Simulation summary

LDA predicts that ordered HgGeP0.5As1.5 in C2, #5 (C2 ordering, 42% unlike pairs) (remark: doubtful: it includes the strain energy of another functional's geometry) has an energy per atom referenced to the C2-ordered phase with 50% unlike pairs of 3.987 meV/atom.